Within r2SCAN + T-matrix and Boltzmann transport, Pd on the Ga site (Pd(Ga)) in GaN (charge state 0, 3 unpaired spins, defect concentration 1e20 cm⁻³, at 300 K in the relaxation time approximation) (remark: this method missed its lab check; leaves out scattering by the defect's spin or reorientation) is found to have a phonon frequency (below which 50% of the heat is carried) of 2.1 THz and a phonon mean free path (below which 50% of the heat is carried) of 730 nm. Within HSE06 (partly with r2SCAN force constants) + T-matrix and Boltzmann transport, a C interstitial defect (Cᵢ) in ZnO (1 × 10²⁰ cm⁻³ defects in the +1 charge state, 1 unpaired electron each, at 300 K in the relaxation time approximation, excluding scattering by free carriers) (remark: the same calculation in r2SCAN missed its lab check on dopants that give free carriers; the defect's scattering is probably a little low; leaves out scattering by the defect's spin or reorientation; from a small supercell, whose images affect the defect strongly; rough, as an atom is too loosely held to be harmonic) is found to have a phonon frequency (below which 50% of the heat is carried) of 1.7 THz and a phonon mean free path (below which 50% of the heat is carried) of 170 nm. Within HSE06 (partly with r2SCAN force constants) + T-matrix and Boltzmann transport, W on Ga's site in α-Ga2O3 [R-3c] (charge +3, no free-carrier scattering, 1e20 defects/cm³, 300 K, relaxation-time approximation) (remark: the same calculation in r2SCAN missed its lab check on dopants that give free carriers; the defect's scattering is probably a little low) is found to have a phonon frequency (below which 50% of the heat is carried) of 2.3 THz and a phonon mean free path (below which 50% of the heat is carried) of 49 nm. Within HSE06 (partly with r2SCAN force constants) + T-matrix and Boltzmann transport, interstitial Ti in cubic BAs [F-43m] (charge +1, 3 unpaired electrons, no free-carrier scattering, 1e20 defects/cm³, 300 K, relaxation-time approximation) (remark: the same calculation in r2SCAN missed its lab check on dopants that give free carriers; leaves out scattering by the defect's spin or reorientation) is found to have a phonon frequency (below which 50% of the heat is carried) of 2.1 THz and a phonon mean free path (below which 50% of the heat is carried) of 800 nm. Within r2SCAN + T-matrix and Boltzmann transport, a Ru interstitial defect (Ruᵢ) in AlN (defect charge +2, conc. 1E20 cm-3, temp. 300 K, relaxation-time approx., w/o free-carrier scattering) (remark: this method missed its lab check on dopants that give free carriers; the defect's scattering is probably a little low) is found to have a phonon frequency (below which 50% of the heat is carried) of 3.1 THz and a phonon mean free path (below which 50% of the heat is carried) of 380 nm. Within HSE06 (partly with r2SCAN force constants) + T-matrix and Boltzmann transport, a Cr interstitial defect (Crᵢ) in Ge (300 K, defect conc. 1E20/cm3, q = +1, 5 unpaired e⁻, relaxation-time approx., excl. free-carrier scattering) (remark: the same calculation in r2SCAN missed its lab check on dopants that give free carriers; leaves out scattering by the defect's spin or reorientation) is found to have a phonon frequency (below which 50% of the heat is carried) of 1.1 THz and a phonon mean free path (below which 50% of the heat is carried) of 910 nm. Within PBEsol (partly with r2SCAN force constants) + T-matrix and Boltzmann transport, Ir on the Si site (Ir(Si)) in β-Si₃N₄ (defect charge +1, conc. 1E20 cm-3, temp. 300 K, relaxation-time approx., w/o free-carrier scattering) (remark: the same calculation in r2SCAN missed its lab check on dopants that give free carriers; the defect's scattering is probably a little low; this method makes the pure crystal's conductivity far too high) is found to have a phonon frequency (below which 50% of the heat is carried) of 5.9 THz and a phonon mean free path (below which 50% of the heat is carried) of 29 nm. Interstitial As in 4H-SiC [P63mc] (4H polytype, neutral, 1 unpaired electron, 1e20 defects/cm³, 300 K, relaxation-time approximation) was studied in HSE06 (partly with r2SCAN force constants) + T-matrix and Boltzmann transport (remark: the same calculation in r2SCAN missed its lab check; leaves out scattering by the defect's spin or reorientation; from a small supercell, whose images affect the defect strongly), where its phonon frequency (below which 50% of the heat is carried) equals 2.2 THz and its phonon mean free path (below which 50% of the heat is carried) equals 1800 nm. Within r2SCAN + T-matrix and Boltzmann transport, In on Zn's site in zinc-blende ZnSe [F-43m] (charge +1, no free-carrier scattering, 1e20 defects/cm³, 300 K, relaxation-time approximation) (remark: this method missed its lab check on dopants that give free carriers; the defect's scattering is probably a little low) is found to have a phonon frequency (below which 50% of the heat is carried) of 1.3 THz and a phonon mean free path (below which 50% of the heat is carried) of 100 nm. Within HSE06 (partly with r2SCAN force constants) + T-matrix and Boltzmann transport, Hf on Al's site in α-Al2O3 [R-3c] (charge -1, no free-carrier scattering, 1e20 defects/cm³, 300 K, relaxation-time approximation) (remark: the same calculation in r2SCAN missed its lab check on dopants that give free carriers; the defect's scattering is probably a little low; may not be converged in the phonon mesh) is found to have a phonon frequency (below which 50% of the heat is carried) of 5.2 THz and a phonon mean free path (below which 50% of the heat is carried) of 24 nm.